First-principles data

CSi2 in P-3m1, trigonal, uniaxially strained by +1.5% along [11-20] by DFT (LDA) -> electronic density of states near the Fermi level (within about 0.2 eV) 0.205 states/eV per atom
AuAlOSe in R3m, rhombohedral by PBE+D3(BJ) -> V/N 16.6 Å³ per atom